Task: estimate the r2SCAN meta-GGA result for an O vacancy with added Cl near the interface of amorphous Al2O3 on amorphous In3GaZn2O8 (0.4 Å into the amorphous In3GaZn2O8 from interface 1) (remark: one site in one model; shallow levels aren't counted).
Answer: stable defect charge from VBM to CBM of amorphous In3GaZn2O8 1 e

Q: What does r2SCAN meta-GGA give for an O vacancy near the interface of amorphous HfO2 on amorphous In3GaZn2O8 (2.8 Å into the amorphous In3GaZn2O8 from interface 2, at a site bonded to 3 In + 1 Zn) (remark: one site in one model; shallow levels aren't counted; a lower structure may be missing)?
A: The stable defect charge from VBM to CBM of amorphous In3GaZn2O8 is 2 e.